{"formula": "NaScS2", "sg": "R-3m", "xc": "HSE", "computed least direct gap [eV]": 3.67}